{"formula": "SiO2(101) (α-cristobalite, 4.9 single silanols/nm²)", "case": "band of the C-C stretch of CH bonded to two C and Zr (mixed with the bend of CH bonded to two C and Zr; the higher in wavenumber of 2 such; 2 modes per cell) at the reacting site after the step O-SiMe3* + ZrCp(NMe2)3 → O-Zr(C5H5)(NMe2)2* + SiMe3(NMe2) (earlier: SiMe3(NMe2) binds at O-H and loses NMe2 as HNMe2), 1.6 nm² cell", "xc": "r2SCAN+rVV10", "remark": "the product may have lower forms", "avg. bond length (stretching bonds) [Å]": 1.416, "Cartesian force constant of the bonded pair projected onto the bond axis [eV/Å²]": 29.0}
{"formula": "amorphous InGaZnO4 with 6.9 OH per nm²", "case": "band of the Ga-O stretch of O bonded to Ga and Si (mixed with the antisymmetric Si-O stretch of O bonded to Ga and Si; the higher in wavenumber of 2 such; one mode per cell) at the reacting site after the step O-H* + O-SiMe2(NMe2)* → (O)2SiMe2* + HNMe2 (earlier: SiMe2(NMe2)2 binds at O-H and loses NMe2 as HNMe2), 1.2 nm² cell", "xc": "rev-vdW-DF2", "remark": "one small patch, and a learned potential made the glass; the product may have lower forms", "avg. bond length (stretching bonds) [Å]": 1.802}
{"formula": "amorphous HfO2 with 6.7 OH per nm²", "case": "band of the antisymmetric Hf-O stretch of OH bonded to two Hf (mixed with the bend of OH bonded to two Hf; symmetric Hf-O stretch of OH bonded to two Hf; 2 modes per cell) at the reacting site after the step O-H* + O-HfCl3* → (O)2HfCl2* + HCl (earlier: HfCl4 binds at O-H and loses Cl as HCl), 1.2 nm² cell", "xc": "rev-vdW-DF2", "remark": "one small patch, and a learned potential made the glass; the product may have lower forms", "avg. bond length (stretching bonds) [Å]": 2.127}
{"formula": "otherwise H-saturated Si(111) surface", "case": "band of the Ge-Cl stretch of Cl bonded to Ge (one mode per cell) at the reacting site before the step Cl* + H* → HCl(g) (at two neighbouring top atoms (Ge-Cl and Ge-H)), 1.2 nm² cell", "xc": "r2SCAN+rVV10", "avg. bond length (stretching bonds) [Å]": 2.202, "Cartesian force constant of the bonded pair projected onto the bond axis [eV/Å²]": 10.9}
{"formula": "β-Si3N4(0001) with 6.0 NH2 and 6.0 NH per nm²", "case": "band of the Si-C stretch of CH3 bonded to Si (mixed with the skeletal bend at Si bonded to C and three N; symmetric Si-N stretch of NH bonded to two Si; the higher in wavenumber of 2 such; one mode per cell) at the reacting site after the step N-H* + SiMe2(NMe2)2 → N-SiMe(NMe2)2* + CH4, 1.5 nm² cell", "xc": "DFT (PBEsol)", "remark": "the product may have lower forms", "avg. bond length (stretching bonds) [Å]": 1.873}
{"formula": "bare (0001)-oriented Ru", "case": "band of the antisymmetric W-F stretch of F bonded to Ru and W (the higher in wavenumber of 2 such; one mode per cell) at the reacting site after the step WF6 → WF5* + F*, 1.0 nm² cell", "xc": "r2SCAN+rVV10", "remark": "the product may have lower forms", "avg. bond length (stretching bonds) [Å]": 1.983, "Cartesian force constant of the bonded pair projected onto the bond axis [eV/Å²]": 11.6}
{"formula": "bare (111)-oriented Ir", "case": "band of the symmetric C-H stretch of CH3 bonded to C (one mode per cell) at the reacting site before the step Et* + H* → C2H6 (earlier: C2H6 dissociates at a bond to H), 1.0 nm² cell", "xc": "r2SCAN+rVV10", "avg. bond length (stretching bonds) [Å]": 1.099, "Cartesian force constant of the bonded pair projected onto the bond axis [eV/Å²]": 28.1}
{"formula": "bare Mo(110)", "case": "band of the symmetric Mo-C stretch of CH2 bonded to three Mo (mixed with the rock of CH2 bonded to three Mo; 2 modes per cell) at the reacting site after the step Me* → CH2* + H* (earlier: Me is adsorbed alone), 1.1 nm² cell", "xc": "r2SCAN+rVV10", "remark": "the product may have lower forms", "avg. bond length (stretching bonds) [Å]": 2.215, "Cartesian force constant of the bonded pair projected onto the bond axis [eV/Å²]": 5.3, "participation of the named motion in the band [%]": 48}
{"formula": "bare Rh(111)", "case": "band of the antisymmetric C-H stretch of CH3 bonded to O (2 modes per cell) at the reacting site before the step OMe* → O* + CH3* (earlier: OMe is adsorbed alone), 1.0 nm² cell", "xc": "rev-vdW-DF2", "avg. bond length (stretching bonds) [Å]": 1.102}
{"formula": "H:Si0.5Ge0.5(100)-2×1 with both atoms of every dimer singly H-terminated", "case": "band of the N-C stretch of CH2 bonded to C and N (mixed with the N-C stretch of CH3 bonded to N; the higher in wavenumber of 2 such; 3 modes per cell) at the reacting site after the step Si-H* + Hf(NEtMe)4 → Si-Hf(NEtMe)3* + HNEtMe, 1.2 nm² cell", "xc": "DFT (PBEsol)", "remark": "one random arrangement of the alloy; the product may have lower forms", "avg. bond length (stretching bonds) [Å]": 1.450}
{"formula": "amorphous Al2O3 surface with 7.2 OH groups per nm²", "case": "band of the Al-O stretch of OH bonded to Al (mixed with the motion of the slab's own bonds; bend of OH bonded to Al; the lower in wavenumber of 2 such; one mode per cell) at the reacting site before the step O-H* + HfCl4 → O-HfCl3* + HCl, 1.1 nm² cell", "xc": "rev-vdW-DF2", "remark": "one small patch, and a learned potential made the glass; other bonds also changed, which the equation doesn't show", "avg. bond length (stretching bonds) [Å]": 1.747}